DFT results

tetragonal CeAgAs<sub>2</sub> [P4/nmm], (100) surface, 6.1 Å film; PBEsol+SOC; specific surface energy 1.3 J m⁻²
Ti6Ga2C [Fm-3m], (111) surface, 18.7 Å film; AM05; electronic DOS in a window of about ±0.2 eV centered on the Fermi energy 1.372 states/eV per atom; spin polarization near the Fermi level 2.55 %; maximum local spin moment 0.721 μ_B
rhombohedral HfZr<sub>2</sub>Ti<sub>5</sub>N<sub>8</sub> [R3m]; DFT (PBEsol); formation energy -1.9 eV atom⁻¹
tetragonal TaNi<sub>2</sub>Al<sub>5</sub> [I4/mmm], Zr<sub>Ta</sub> defect, 1 in 5; r2SCAN meta-GGA; electronic DOS in a window of about ±0.4 eV centered on the Fermi energy 0.276 states/eV per atom